DFT results

Compound; Case; Functional; Vertical offset of S above the highest atoms of the clean substrate [Å]; Distance from the sulfur atom to its nearest palladium neighbor [Å]; Bader charge on S [e]
transition state for S diffusion into Pd(111); sulfur coverage 1.7 nm⁻², connecting the most favorable sites on the surface and at most 2.15 Å beneath it; rev-vdW-DF2; 0.60; 2.17; -0.15